Compound, Symmetry, Case, Functional, Remark, Result
the reaction SiCl4* → SiCl3* + Cl* on Si-terminated PtSi(011) (axes b < a < c) precovered with 3.8 CH2CHCH2 per nm², -, 1.58 nm² cell, harmonic transition-state theory on r2SCAN+rVV10//rev-vdW-DF2, "the same calculation in rev-vdW-DF2 missed its lab check on clean surfaces' barriers; the barrier may be too high, as the path starts above the reactants' lowest state; the barrier may be too low, as DFT didn't follow the whole path; may be too fast, as any rise to the separated fragments isn't counted", "log10(kf/s⁻¹) at 200 °C -3.0; log10(kf/s⁻¹) at 300 °C -0.2; log10(kf/s⁻¹) at 400 °C 1.9; log10 of the reactive sticking probability at 300 °C, assuming no blocking by the layer -11.7"
cubic Y₂O₃, "Ia-3, cubic", "V_O–Zr_Y, charge state -1, at the Y site coordinated by 6 O at 2.25–2.33 Å", r2SCAN meta-GGA, such values missed their lab check; the ground state's spin is unsure, O 1s EB(defective) − EB(pristine) in the initial-state picture for an atom 3.6 Å from the defect centre -0.23 eV; O 1s EB(defective) − EB(pristine) in the initial-state picture for an atom 3.7 Å from the defect centre -0.12 eV; O 1s EB(defective) − EB(pristine) in the initial-state picture for an atom 3.8 Å from the defect centre -0.15 eV; O 1s EB(defective) − EB(pristine) in the initial-state picture for an atom 4.8 Å from the defect centre -0.26 eV; O 1s EB(defective) − EB(pristine) in the initial-state picture for an atom 5.2 Å from the defect centre -0.29 eV; O 1s EB(defective) − EB(pristine) in the initial-state picture for an atom 5.5 Å from the defect centre -0.37 eV
amorphous In-Ga mixed oxide with a molar In-to-Ga ratio of 1:1, -, "O atom (bonded to 3 In and 1 Ga at 1.89 to 2.37 Å), defect-free quenched configuration #8", LAK on r2SCAN geometries, such values missed their lab check; a learned potential made the glass, nuclear quadrupole coupling constant C_Q of ¹⁷O -2.22 MHz
excess Mo atom in non-crystalline Y₂Si₂O₇, -, "total charge 0, sample mean over the set of cells", HSE06 on r2SCAN geometries, not checked against measurements; a learned potential made the glass; a lower path may be missing, migration barrier over 10 Å from the lowest-energy site 3.14 eV
amorphous SiO₂ with a surface OH density of 4.1 nm⁻², -, "band of the bend of OH bonded to Si (the highest in wavenumber of 3 such; one mode per cell) at the reacting site before the step O-H* + SiMe3(NMe2) → O-SiMe2(NMe2)* + CH4, lateral cell size 1.5 nm²", DFT (PBEsol), "not checked against measurements; one small patch, and a learned potential made the glass", "integrated IR absorption intensity per cell, polarised along the surface normal 21 km/mol"
CH₃CH(CH₃)OH(ads) → CH₃CH(CH₃)O(ads) + H(ads) on Mo(110) at a PhEt precoverage of 1.7 nm⁻², -, "1.75 nm² cell, PhEt: ethylbenzene", rev-vdW-DF2, this method missed its lab check on clean surfaces' barriers; the search may have missed a lower arrangement of the layer, "forward barrier Ea,fwd, referenced to the adsorbed reactant 0.26 eV"
amorphous indium gallium zinc oxide with an atomic ratio of In:Ga:Zn = 1:3:6, -, "In atom (neighbours O at 2.09, 2.09, 2.16, 2.24, 2.24 and 2.29 Å; nearest metal Ga at 3.02 Å; 4.97 Å from the defect) at an O vacancy with one H 2.3 Å away (charge 0; as H on metal; the missing O was bonded to 1 Ga and 2 Zn; the metals nearest to the vacant site are Ga at 1.7 Å, Zn at 1.8 Å, Zn at 2.2 Å, Zn at 2.6 Å and Ga at 3.2 Å)", r2SCAN meta-GGA, not checked against measurements; a learned potential made the glass; this method's Ga and In couplings were 30 to 70% too small in two measured radicals; the isotropic part lacks core polarization; this form is never the stable one in HSE06, A_iso(¹¹⁵In) 101 MHz; A_min(¹¹⁵In) (hyperfine principal value of smallest magnitude) 99.0 MHz; ¹¹⁵In HFCC (intermediate-magnitude principal component) 99.0 MHz; ¹¹⁵In HFCC (largest-magnitude principal component) 107 MHz
the product complex of the gas-phase ligand exchange Rh(hfac)(CO)2 + Al(CH3)2Cl → RhCl(CO)2 + Al(hfac)(CH3)2, -, singlet; hfac: hexafluoroacetylacetonate, ωB97X-D3(BJ), -, relative entropy at 298 K and 1 bar (vs. separated reactants) -193.7 J/(mol K); rhodium–aluminum interatomic distance for the additional bond joining the reactants 2.50 angstrom; Mayer bond order of the additional Rh–Al bond between the two reactants 0.35; rhodium–carbon interatomic distance for the additional bond joining the reactants 2.12 angstrom; Mayer bond order of the additional Rh–C bond between the two reactants 0.74; Hirshfeld partial charge summed over the first reactant's atoms 0.08 e
reaction HfCp(NH)* → Hf(Cp)* + NH* on Hf/N-terminated HfN(100), -, -, rev-vdW-DF2, this method puts whole depositions too far uphill, ΔEr (each adsorbed species calculated separately) 2.10 eV
Ta₅N₆, "P6₃/mcm, hexagonal", Ir hopping between interstitial positions, RPBE on r2SCAN geometries, "not checked against measurements; may be a little too low, as the path may rely on the cell's periodic images", "migration barrier within the (001) plane 2.68 eV; upper-bound activation energy for migration in three dimensions 4.03 eV; formation energy of the highest transition state for Ir migration, referenced to bulk Ir 8.01 eV"
diamond cubic Si, -, "Te_Si–Bi_Si, 0 charge state, S = 1/2, near-C3v symmetry", r2SCAN on HSE06 geometries, probably depends on the cell's size, total spin-up minus spin-down population of the Bi atoms 0.01 electrons; total spin-up minus spin-down population of the Si atoms 0.97 electrons; total spin-up minus spin-down population of the Te atoms 0.03 electrons
cassiterite (SnO₂), -, "Al_Sn, neutral spin-1/2 defects at 1×10²⁰ cm⁻³, direction-averaged", HSE06 (partly with r2SCAN force constants) + T-matrix and Boltzmann transport, the same calculation in r2SCAN missed its lab check; leaves out scattering by the defect's spin or reorientation, 200 K lattice thermal conductivity 47.6 W m⁻¹ K⁻¹; 400 K lattice thermal conductivity 25.5 W m⁻¹ K⁻¹; 600 K lattice thermal conductivity 17.5 W m⁻¹ K⁻¹
single Zn adatom at a close-packed step on vicinal Rh(100), -, -, RPBE, the same calculation in r2SCAN+rVV10 missed its lab check on metal adatoms, "adsorption energy at the step foot, relative to the free atom (negative = bound) -1.976 eV"
amorphous indium gallium zinc oxide with an atomic ratio of In:Ga:Zn = 3:2:1, -, "O atom (of a hydroxyl; neighbours Zn at 2.14 Å (which has 5 O), In at 2.18 Å (5 O), In at 2.36 Å (6 O), In at 2.50 Å (6 O); H at 0.978 Å; 0.98 Å from the defect) at interstitial H (charge +1; as a hydroxyl; nearest metals In at 2.3 Å, In at 2.5 Å, In at 2.6 Å, Zn at 2.7 Å and In at 2.8 Å)", HSE06 ΔSCF on r2SCAN geometries, "a learned potential made the glass; without the cell's charged background, about 0.2 eV higher per unit of positive charge", O 1s XPS binding energy shift vs. the mean over O atoms in the defect-free film 1.21 eV
"B/P co-doped amorphous silica (3 B and 2 P per 14 Si, Si₂₈B₆P₄O₇₅ supercell)", -, "reaction Si-O + HCl → Si-Cl + H-O of one molecule with one Si-O bond, one representative site, d(Si–O) = 1.61 Å, ∠Si–O–Si = 147°, attacked Si bound to 4 O, leaving O to 2 Si", PBE0-D3(BJ) on r2SCAN+rVV10 geometries, the same calculation in r2SCAN+rVV10 missed its lab check on reaction energies; the glass is a bond-switching model, "ΔE_rxn (vs. free molecule + empty glass, negative = favourable) 1.26 eV"
zinc-blende CdS, F-43m, Bi on S's site, r2SCAN with HSE06 band edges, a further charge may be stable; this method missed its lab check, lowest thermodynamically stable charge state -1 e